PBE+D3(BJ) predicts that P substituting for Se in HfSn2S5Se in P3m1 (1 in 4) has a substitution energy E_sub of 1.72 eV.
PBEsol predicts that TaW2 in Fmmm, No. 69 has a density of electronic states g(E) within roughly 0.2 eV on either side of the Fermi level of 0.461 states/eV per atom and an average vF of 7.582 10⁵ m/s.
optB88-vdW predicts that the AlGaN3Sc(010) surface in Imm2, No. 44 (8.8 Å film) has a calculated electronic band gap of 1.96 eV.
PBE predicts that the (11-20) surface of ScAlN2 in P3m1 (10.0 Å film) has an electron affinity of 1.67 eV.
PBE+D3(BJ) predicts that NaGaBr4 in Cmcm has a heat of formation of -1.28 eV/atom.
PBE gives neutral v_Te (next to 1 S) in a sheet of Hf2S3Te3 (32-atom cell, from the pure elements) a formation enthalpy of -0.15 eV.
SevenNet-l3i5 (machine-learned potential) gives the (110) surface of CrB4 in Immm (9.7 Å film) a γ_surf of 2.21 J m-2.
LDA gives the GaInP2(11-20) surface in P3m1, No. 156 (4.0 Å film) an ionization energy of 5.74 eV.